Simulation summary

At the HISS level, interstitial Cl in amorphous In-Ga-Zn oxide (In:Ga:Zn = 2:1:2) (at a site where it rests at charge -1 as a chloride ion, with Cl bonded to Zn at 2.42 Å, In at 2.62 Å, In at 2.72 Å, Zn at 2.84 Å, Fermi level at the conduction band minimum, against ½Cl2) (remark: a learned potential made the glass; not checked against measurements; one site in one model) shows a formation energy (charge -1) of -1.49 eV. At the vdW-DF2 level, Cl₂ on 1 ML fcc-site H preadsorbed on Ru(0001) (coverage 0.99 per nm², reacted: split into 2 × Cl (on Ru), 1 Cl-Cl bond opened) (remark: not checked against measurements; other products may be lower) shows a reactive adsorption energy from the gas (negative if exothermic) of -1.65 eV.